Computed values

[PBE] Pd2Pt (space group I4/mmm, No. 139), keeping the PtNi2 lattice (remark: without LO-TO splitting): maximum zone-center phonon frequency (no LO-TO splitting) = 300 1/cm
[GFN1-xTB (tight binding)] zinc-blende SiSn (remark: without LO-TO splitting): maximum zone-center phonon frequency (no LO-TO splitting) = 361 1/cm
[PBE] PdSr2O3 (space group Immm, No. 71), -1.5% equibiaxial strain in (100) (remark: without LO-TO splitting): maximum zone-center phonon frequency (no LO-TO splitting) = 657 1/cm
[PET-OMat-S (machine-learned potential)] WSO6 (space group P4/mmm) (remark: without LO-TO splitting): maximum zone-center phonon frequency (no LO-TO splitting) = 812 1/cm
[SevenNet-0 (machine-learned potential)] Pb2HfSnO6 (space group P4/mmm) (remark: without LO-TO splitting): maximum zone-center phonon frequency (no LO-TO splitting) = 724 1/cm
[rSCAN] rock-salt PbSe (remark: without LO-TO splitting): maximum zone-center phonon frequency (no LO-TO splitting) = 28 1/cm; vs lab value: zone-centre TO phonon = 44 cm⁻¹ (300 K)
[Stillinger-Weber (force field)] Zn2Cd2S3Se (space group P3m1, No. 156) (remark: without LO-TO splitting): maximum zone-center phonon frequency (no LO-TO splitting) = 430 1/cm
[PBEsol] NaHgAs (space group P4/nmm) (remark: without LO-TO splitting): maximum zone-center phonon frequency (no LO-TO splitting) = 176 1/cm
[PBEsol] Cs2S3 (space group Cmc21, No. 36) (remark: without LO-TO splitting): maximum zone-center phonon frequency (no LO-TO splitting) = 460 1/cm
[PET-OMAD-S (machine-learned potential)] CdY2S4 (space group I-42d, No. 122) (remark: without LO-TO splitting): maximum zone-center phonon frequency (no LO-TO splitting) = 331 1/cm
[PET-OMat-S (machine-learned potential)] Sn3SSe2 (space group Immm, No. 71) (remark: without LO-TO splitting): maximum zone-center phonon frequency (no LO-TO splitting) = 158 1/cm
[PET-OMat-S (machine-learned potential)] Li2HfWO6 (space group R3) (remark: without LO-TO splitting): maximum zone-center phonon frequency (no LO-TO splitting) = 864 1/cm